First-principles data

When monoclinic Ba₂Mg₃Si₄ (C2/m, no. 12) is calculated with r2SCAN, the √⟨u_a²⟩ of Si at 298 K is 0.086 Å, the b-axis RMS displacement of Si at 298 K is 0.096 Å and the Si c-axis RMS displacement at 298 K is 0.086 Å. We ran r2SCAN+U on orthorhombic Ce₂O₄SiTe (Pbcm, no. 57) and found that its √⟨u_a²⟩ of Ce at 298 K is 0.073 Å, its b-axis RMS displacement of Ce at 298 K is 0.084 Å, its Ce c-axis RMS displacement at 298 K is 0.085 Å, its √⟨u_a²⟩ of Si at 298 K is 0.063 Å, its b-axis RMS displacement of Si at 298 K is 0.071 Å and its Si c-axis RMS displacement at 298 K is 0.066 Å. When Cs2BeF4 (Pnma) is calculated with r2SCAN, the √⟨u_a²⟩ of F at 298 K is 0.157 Å, the b-axis RMS displacement of F at 298 K is 0.163 Å and the F c-axis RMS displacement at 298 K is 0.162 Å. When InAlCr2O6 (R3) is calculated with r2SCAN+U, the In c-axis RMS displacement at 298 K is 0.063 Å, the rms displacement of In perpendicular to c at 298 K is 0.057 Å, the Al c-axis RMS displacement at 298 K is 0.060 Å, the rms displacement of Al perpendicular to c at 298 K is 0.057 Å, the Cr c-axis RMS displacement at 298 K is 0.054 Å and the rms displacement of Cr perpendicular to c at 298 K is 0.052 Å. When orthorhombic Cu₂Y (Imma, no. 74) is calculated with r2SCAN, the √⟨u_a²⟩ of Y at 298 K is 0.105 Å, the b-axis RMS displacement of Y at 298 K is 0.103 Å, the Y c-axis RMS displacement at 298 K is 0.100 Å, the √⟨u_a²⟩ of Cu at 298 K is 0.096 Å, the b-axis RMS displacement of Cu at 298 K is 0.127 Å and the Cu c-axis RMS displacement at 298 K is 0.100 Å. We ran r2SCAN+U on Ga2VO4 (Imma) and found that its √⟨u_a²⟩ of O at 298 K is 0.069 Å, its b-axis RMS displacement of O at 298 K is 0.070 Å and its O c-axis RMS displacement at 298 K is 0.067 Å. We ran r2SCAN+U on monoclinic F₆Ge₂Mn (P2₁/c, no. 14) and found that its √⟨u_a²⟩ of Mn at 298 K is 0.148 Å, its b-axis RMS displacement of Mn at 298 K is 0.170 Å, its Mn c-axis RMS displacement at 298 K is 0.119 Å, its √⟨u_a²⟩ of Ge at 298 K is 0.174 Å, its b-axis RMS displacement of Ge at 298 K is 0.175 Å and its Ge c-axis RMS displacement at 298 K is 0.146 Å. When monoclinic AuNaO₈S₂ (P2₁/c, no. 14) is calculated with r2SCAN, the √⟨u_a²⟩ of S at 298 K is 0.104 Å, the b-axis RMS displacement of S at 298 K is 0.131 Å, the S c-axis RMS displacement at 298 K is 0.127 Å, the √⟨u_a²⟩ of O at 298 K is 0.135 Å, the b-axis RMS displacement of O at 298 K is 0.153 Å and the O c-axis RMS displacement at 298 K is 0.153 Å. When triclinic Ba₂O₁₈Ru₇ (P1̄, no. 2) is calculated with r2SCAN, the √⟨u_a²⟩ of O at 298 K is 0.077 Å, the b-axis RMS displacement of O at 298 K is 0.075 Å and the O c-axis RMS displacement at 298 K is 0.076 Å. When rhombohedral BiO₆ScZn₂ (R3, no. 146) is calculated with r2SCAN, the Bi c-axis RMS displacement at 298 K is 0.063 Å, the rms displacement of Bi perpendicular to c at 298 K is 0.059 Å, the Zn c-axis RMS displacement at 298 K is 0.104 Å, the rms displacement of Zn perpendicular to c at 298 K is 0.080 Å, the Sc c-axis RMS displacement at 298 K is 0.071 Å and the rms displacement of Sc perpendicular to c at 298 K is 0.068 Å. When triclinic FeMnO₆Ti₂ (P1, no. 1) is calculated with r2SCAN+U, the √⟨u_a²⟩ of Ti at 298 K is 0.065 Å, the b-axis RMS displacement of Ti at 298 K is 0.064 Å, the Ti c-axis RMS displacement at 298 K is 0.067 Å, the √⟨u_a²⟩ of O at 298 K is 0.074 Å, the b-axis RMS displacement of O at 298 K is 0.075 Å and the O c-axis RMS displacement at 298 K is 0.078 Å. We ran r2SCAN on triclinic LiH₂C₅O₄ (P1̄, no. 2) and found that its √⟨u_a²⟩ of Li at 298 K is 0.133 Å, its b-axis RMS displacement of Li at 298 K is 0.136 Å, its Li c-axis RMS displacement at 298 K is 0.169 Å, its √⟨u_a²⟩ of H at 298 K is 0.187 Å, its b-axis RMS displacement of H at 298 K is 0.158 Å and its H c-axis RMS displacement at 298 K is 0.215 Å.